Computed values

| crystal | case | theory | remark | E_th (thermochemical, 0 K) [eV] |
|---|---|---|---|---|
| dissociative electron ionisation of an isolated CH3CHF molecule giving neutral CH3CF, H⁺ and 2 outgoing electrons | parent molecule: 1-fluoroethyl radical | PBE0-D3(BJ)//ωB97X-D3(BJ) | not checked against measurements | 17.55 |
| gas-phase dissociative ionization e⁻ + TiMe4 → TiMe3 + CH3⁺ + 2 e⁻ | - | CCSD(T)//ωB97X-D3(BJ) | not checked against measurements | 12.59 |